{"compound": "diamond (C)", "system": "pair made of Be at a substitutional site and B at a substitutional site, charge 0, spin 1/2, about Cs symmetry, nucleus: Be with 3 C at 1.60 to 1.68 Å and 1 B at 2.03 Å, part of the defect, 1.68 Å from the atom with the most spin", "method": "HSE06", "remark": "probably depends on the cell's size", "isotropic ⁹Be hyperfine coupling a [MHz]": 3.43, "axial ⁹Be hyperfine coupling b (A∥ = a + 2b) [MHz]": -3.58, "quadrupole coupling eQVzz/h of ⁹Be [MHz]": 2.85, "field-gradient asymmetry η": 0.76, "net spin on the atom (in its Voronoi cell) [electrons]": 0.089, "net s spin on the atom (in its PAW sphere) [electrons]": -0.001}
{"compound": "beta-Ga2O3", "space_group": "C2/m", "system": "Be replacing Ga, charge +1, spin 1, on the Ga site with 4 O at a mean 1.84 Å, about C1 symmetry, nucleus: Be with 4 O at 1.59 to 1.79 Å, part of the defect, 1.79 Å from the atom with the most spin", "method": "DD-PBE0 on HSE06 geometries", "remark": "a lower, rearranged state exists", "isotropic ⁹Be hyperfine coupling a [MHz]": 3.06, "axial ⁹Be hyperfine coupling b (A∥ = a + 2b) [MHz]": 0.64, "quadrupole coupling eQVzz/h of ⁹Be [MHz]": -0.97, "net spin on the atom (in its Voronoi cell) [electrons]": -0.013}